Task: estimate the ωB97M-V/SMD//B3LYP-D4 result for the second transition state in the aqueous cleavage of the Si-O bond of SiF3-OSi(OH)F2 (a cluster model of SiO2) by F⁻ (3 further explicit waters, etchant at 1 mol/L, associative path; at this point: Si-F forms and H transfer).
Answer: WBI(Si–O_leaving) 0.56, partial charge on the central Si from IAO population analysis 1.98 e, IAO charge on the leaving O -1.03 e and Wiberg bond order of the Si–F bond being formed 0.20

Q: What does DFT (r2SCAN) give for the Σ59 (7-13)[11-2] symmetric tilt grain boundary in diamond-cubic Ge (remark: from thin grains and few k-points, so it can be tenths of an eV off)?
A: The EHO − E_VBM(bulk) is -0.05 eV and the E_LUL − E_CBM,bulk is -0.06 eV.